Calculated properties

- AlBr2Cl* → AlBr2* + Cl* on the Al-terminated Al3Ti(110) surface: harmonic transition-state theory on RPBE//rev-vdW-DF2 200 °C forward rate constant, log10(k/s⁻¹) 10.7, 300 °C forward rate constant, log10(k/s⁻¹) 11.1, 400 °C forward rate constant, log10(k/s⁻¹) 11.3, log10 of the backward rate constant in site⁻¹ s⁻¹ at 300 °C and unit coverages 11.2, log10 of the reaction probability per incident gas molecule at 300 °C 0.0
- free-standing brookite TiO2 nanosheet with (100) faces and 6 cation layers, -2% biaxially strained bare slab, indexed to a 9.2 × 5.4 × 5.1 Å cell: one-shot HSE06 on r2SCAN+rVV10 orbitals and geometries (remark: this method missed its lab check; the k-mesh can miss a band edge) ionization energy from the bulk VBM averaged over both surfaces 8.62 eV
- amorphous Ga-Zn oxide (Ga:Zn = 1:1), O atom (bonded to 1 Ga and 2 Zn; 3.39 Å from the defect) at an O vacancy (charge +2; the missing O was bonded to 2 Ga and 1 Zn; nearest metals Zn at 2.7 Å, Ga at 2.7 Å, Ga at 3.1 Å, Zn at 3.7 Å and Ga at 3.8 Å): LAK on r2SCAN geometries (remark: such values missed their lab check; a learned potential made the glass) ¹⁷O quadrupole coupling constant (C_Q) 3.93 MHz
- β-Si3N4(0001) surface terminated with 6.0 NH2 and 6.0 NH per nm², band of the scissor of NH2 bonded to Si (2 modes per cell) at the reacting site before the step N-H* + SiMe3Cl → N-SiMe3* + HCl, 1.5 nm² supercell: DFT (PBEsol) (remark: not checked against measurements) IR intensity per cell with the field normal to the surface 57 km/mol
- antipolar orthorhombic (Pbca) ZrO2 with La on 3.12% of the cation sites and Ta on 3.12% of the cation sites, stress-free, one quasi-random Zr30LaTaO64 cell: DFT-LDA (remark: not checked against measurements) computed VBM–CBM gap (counting any defect levels) 3.6 eV
- Rh2LaSi2 in I4/mmm, no. 139, crystal structure from r2SCAN: DFT (PBEsol) specific Sharvin conductance, (001) plane 0.583 ×10¹⁵ S/m², specific Sharvin conductance, (100) plane 0.415 ×10¹⁵ S/m², specific Sharvin conductance, (110) plane 0.407 ×10¹⁵ S/m², specific Sharvin conductance, (101) plane 0.460 ×10¹⁵ S/m², specific Sharvin conductance, (111) plane 0.437 ×10¹⁵ S/m²
- polar orthorhombic (Pca21) Hf0.5Zr0.5O2 with Ca on 6.25% of the cation sites and compensating vacancies on 3.12% of the O sites, (111) thin film under +2% epitaxial strain, equal biaxial, one Hf15Zr15Ca2O62 SQS supercell, single-domain, Cartesian 1 along the longest lattice vector of the polar cell, 3 along +P with fluorite as the zero of polarization: r2SCAN+rVV10 clamped-ion piezoelectric constant e33 0.52 C m⁻², relaxed-ion minus clamped-ion piezoelectric constant e33 -1.37 C m⁻², elastic stiffness coefficient C33, clamped-ion contribution 408 GPa
- Ge(110) covered with hydrogen except at the reacting site, band of the Ge-H stretch of GeH bonded to three Ge (one mode per cell) at the reacting site before the step SiH3CH3(g) → SiH2CH3* + H* (at two bonded surface atoms (bare Ge and bare Ge)), 1.4 nm² supercell: r2SCAN+rVV10 ν̃_harm 2020 cm-1, Morse-estimated fundamental ν_01 1939 cm-1, harmonic wavenumber after deuteration (H → D) 1438 cm-1
- an isolated pair of neutral F and Fe atoms, lowest electronic state found, spin-unrestricted: scalar-relativistic r2SCAN mean-square total spin ⟨S²⟩ at a distance of 0.9 Å 3.75, mean-square total spin ⟨S²⟩ at a distance of 1 Å 3.75, mean-square total spin ⟨S²⟩ at a distance of 1.1 Å 3.76, mean-square total spin ⟨S²⟩ at a distance of 1.2 Å 3.77, mean-square total spin ⟨S²⟩ at a distance of 1.3 Å 3.80, mean-square total spin ⟨S²⟩ at a distance of 1.4 Å 3.90
- Ta in Im-3m, no. 229, off-center Cl on the Ta site: LAK + defect scattering theory specific residual resistivity (dilute limit) 8.53 μΩ cm per at.%
- amorphous phase of In-Ga-Zn-O with 3:1:2 cation stoichiometry, O atom (bonded to 2 In and 2 Zn; 3.76 Å from the defect) at an O vacancy (charge 0; the missing O was bonded to 3 In; nearest metals In at 1.3 Å, In at 1.9 Å, In at 2.6 Å, In at 3.6 Å and Zn at 3.8 Å): HSE06 on r2SCAN geometries (remark: such values missed their lab check; a learned potential made the glass) ¹⁷O quadrupole coupling constant (C_Q) 2.58 MHz
- the aqueous cleavage of the Ge-Ge bond of Ge(GeH3)2F-GeH3 (a cluster model of germanium) by F⁻, 3 further explicit waters, etchant at 1 mol/L, associative path: ωB97M-V/SMD//B3LYP-D4 (remark: this method missed its lab check; the vibrations don't confirm a saddle) electronic energy of the second transition state relative to the separated reactants (Ge-O forms and Ge-Ge breaks) 52.5 kJ/mol
- α-cristobalite SiO2(101) with 4.9 single silanols per nm², surface O atom (bonded to H, and to Cl of the adsorbate; accepting an H bond from O, donating an H bond to O; 1.4 Å above the adsorbate-free surface's top heavy atom) beside reacted ClF3 (split into ClF2HO (with OH from the slab, with no bond to the surface) and F (on Si)), coverage 0.61 per nm²: HSE06 ΔSCF on r2SCAN+rVV10 geometries (remark: its lab check passed, but had no case like this; other products may be lower) BE(O 1s) relative to E_vac of the surface prior to adsorption (single-line experimental calibration) 538.32 eV, O 1s binding energy shift relative to the substrate peak 0.37 eV
- unmodified (10-10) surface of B4-type (wurtzite) ZnO, ligand transfer O* + CCl4 → O-CCl3* + Cl*, which hands Cl to a top Zn atom (originally bonded to 3 O), surface unit cell of 1.34 nm²: RPBE//r2SCAN+rVV10 (remark: not checked against measurements) E_ads of the reactant prior to reaction (more negative = stronger binding) 0.17 eV
- La2O3 in P-3m1, no. 164, A-type structure, in shear on (0001) along [-12-10], other stresses relaxed: DFT (PBEsol) (remark: the same calculation in r2SCAN missed its lab check; another distortion may set in much earlier; the functionals may not fail in the same way; the indices depend on the axes' setting, which may be turned 180° about c from the usual one) τ_ideal (true shear stress, first peak) 5.00 GPa
- the reaction CHNH2* → CHNH* + H* on Ni-terminated δ-Ni2Si(100) (axes b < a < c): optB88-vdW//rev-vdW-DF2 (remark: not checked against measurements) energy of reaction with all species adsorbed separately -0.14 eV
- Cu in Fm-3m, Si-O pair (Si on Cu's site and interstitial O), 108-site supercell, 1.67 Å apart, sharing no host neighbours, O beside 4 Cu: DFT (r2SCAN) change in relaxation volume upon pair formation 0.0 Å³, max. displacement of a matrix atom 0.16 Å, q_Bader(Si) 0.98 e, minimum Si-Cu distance 2.30 Å, distance of the silicon atom from its nominal lattice position 0.49 Å, q_Bader(O) -1.42 e
- an O vacancy in amorphous Ga-Zn oxide (Ga:Zn = 1:5), 150-atom sample no. 7: HSE06 (relaxed in HSE06) (remark: a learned potential made the glass; not checked against measurements; corrected for the glass's own relaxation) long-range diffusion barrier relative to the most stable site, q = +2 1.43 eV
- gas-phase DI process e⁻ + SF4Cl → SF3Cl⁺ (weakly associated fragments) + F + 2e⁻: CCSD(T)//ωB97X-D3(BJ) (remark: not checked against measurements) thermochemical threshold at 0 K 12.13 eV
- freestanding (010)-oriented HfO2 thin film 6 cation layers thick, cut from the ferroelectric orthorhombic Pca2_1 phase, 26 Å² surface cell with 2 O chemisorbed on each side in a peroxide configuration, polar along [001]: r2SCAN+rVV10 (remark: not checked against measurements) mean cation–O bond length for 4-coordinate O on the lower-vacuum-level side 2.17 Å, average Bader charge of O bonded to 4 cations at the surface with the lower vacuum level -1.29 e, mean bond length of peroxide O bound to 2 cations (at the face with the lower vacuum level) 2.32 Å, mean Bader charge of peroxide O bound to 2 cations (at the face with the lower vacuum level) -0.69 e
- melt-quenched amorphous InGaZnO4 (quench rate 270 K/ps), 24 Zn atoms, defect-free, melt-quenched sample 4: r2SCAN with semicore states (remark: such values missed their lab check; a learned potential made the glass) mean abs(C_Q) of Zn-67 over all sites 25.7 MHz, magnitude of the ⁶⁷Zn quadrupole coupling constant C_Q averaged over the 17 atoms with 4 O nearest neighbors 25.4 MHz, magnitude of the ⁶⁷Zn quadrupole coupling constant C_Q averaged over the 5 atoms with 5 O nearest neighbors 24.1 MHz
- amorphous Ga-Zn oxide (Ga:Zn = 2:1), H atom (neighbours Ga at 1.71 Å (which has 3 O), Ga at 1.72 Å (4 O); nearest O at 2.50 and 2.54 Å) at an O vacancy holding one H (charge 0; as H on metal; the missing O was bonded to 3 Ga; nearest metals Ga at 1.7 Å, Ga at 1.9 Å, Ga at 2.2 Å, Zn at 3.1 Å and Ga at 3.1 Å): DFT (r2SCAN) (remark: a learned potential made the glass; this form is never the stable one in HSE06) atomic s spin population ρ_s in the PAW sphere 0.036 electrons
- ZrO2:Ce (Pca2₁, Ce on 6.25% of cation sites), ε = +3% (biaxial), (111) film, Zr30Ce2O64 SQS supercell, uniform P reversal, spacer and polar layers trading places: HSE06 on r2SCAN+rVV10 geometries computed VBM–CBM gap (at the transition state) 4.0 eV
- amorphous phase of In-Ga-Zn-O with 4:1:1 cation stoichiometry, O atom (bonded to 2 In and 1 Ga; 3.88 Å from the defect) at an O vacancy (charge 0; the missing O was bonded to 1 In, 1 Ga and 2 Zn; nearest metals Ga at 1.6 Å, In at 1.7 Å, Zn at 2.4 Å, Zn at 2.5 Å and Zn at 3.5 Å): HSE06 on r2SCAN geometries (remark: such values missed their lab check; a learned potential made the glass) ¹⁷O quadrupole coupling constant (C_Q) 5.21 MHz
- monoclinic ZrO2 in P21/c, no. 14, F–H complex (F_O–H_i), charge 0, at a 3-fold site of O, C1 symmetry, local vibrational mode: the 3rd highest of 3: DFT (r2SCAN) ν_harm 964 cm-1, harmonic vibrational frequency (72-site supercell, single k-point) 958 cm-1
- glassy HfAl2O5, reaction Al-O + NH3 → Al-NH2 + H-O of one molecule with one Al-O bond, for the bond with the lowest-energy transition state found: r2SCAN on r2SCAN+rVV10 geometries (remark: barely checked against measurements; a learned potential made the glass; probably about 0.2 eV too low, to judge by coupled cluster on molecules; the search is unsure in glasses with a metal; includes the molecule's move from another atom, where it may react more easily) reaction barrier measured from the molecule's most stable state beside the bond 0.32 eV
- gas-phase ion-pair dissociation e⁻ + IrCl(CO)2 → Ir(CO)2⁺ + Cl⁻ + e⁻: CCSD(T)//ωB97X-D3(BJ) (remark: not checked against measurements; a ground state's spin is unsure) thermochemical threshold at 0 K 8.85 eV
- aqueous cleavage of the Si-O bond of Si(OH)2-O in the ring Si(OH)2O(Si(OH)2O)3 (a cluster model of SiO2) by water, +3 explicit H2O, pure H2O, associative: ωB97M-V/SMD//B3LYP-D4 (remark: this method missed its lab check) ΔG‡ at 25 °C (maximum rise in G from the reactants or any prior minimum) 81.8 kJ/mol, log10 of the per-bond transition state theory rate in s⁻¹ at 25 °C in pure H2O -1.5
- reaction C2H5* + O* → C2H4* + OH* on the Mo(321) surface: RPBE//rev-vdW-DF2 (remark: not checked against measurements) energy of reaction with all species adsorbed separately 0.68 eV
- decomposition of CH2CH* to CH2C* and H* on the Sc/Si-terminated (010) surface of ScSi indexed with c < a < b: harmonic transition-state theory on RPBE//rev-vdW-DF2 200 °C forward rate constant, log10(k/s⁻¹) 2.3, 300 °C forward rate constant, log10(k/s⁻¹) 4.2, 400 °C forward rate constant, log10(k/s⁻¹) 5.5, log10 of the backward rate constant in site⁻¹ s⁻¹ at 300 °C and unit coverages 5.9
- amorphous phase of In-Ga-Zn-O with 10:1:1 cation stoichiometry, O atom (bonded to 3 In; 3.53 Å from the defect) at an O vacancy holding one H (charge -1; as H on metal; the missing O was bonded to 3 In; nearest metals Ga at 1.6 Å, In at 2.1 Å, In at 2.1 Å, In at 2.2 Å and In at 3.9 Å): DFT (r2SCAN) (remark: such values missed their lab check; a learned potential made the glass; it may ionize in a larger cell; metals trap two of the electrons, and in HSE06 such forms are almost never as stable as charge +1) ¹⁷O quadrupole coupling constant (C_Q) -4.46 MHz, EFG tensor asymmetry 0.88
- Al7GaN8 in Cm, no. 8, interstitial C, chemically ordered alloy: r2SCAN with HSE06 band edges (remark: a lower state may be missing; the host's gap may be too narrow) (2-/-) CTL above the VBM 4.54 eV, (2-/-) CTL below the CBM 0.69 eV